PtIrGe<sub>4</sub> (#123) was studied in HSE06, where its computed energy gap equals 0.00 eV. Zn<sub>4</sub>Mg<sub>2</sub>S<sub>3</sub>Te<sub>3</sub> (#156) was studied in PBEsol0, where its computed energy gap equals 1.95 eV. Na2ScO6Cl (R-3) was studied in PBEsol, where its computed energy gap equals 0.94 eV. Sn<sub>2</sub>Pb<sub>2</sub>SeS<sub>2</sub>Te (#8) was studied in HISS, where its computed energy gap equals 0.75 eV.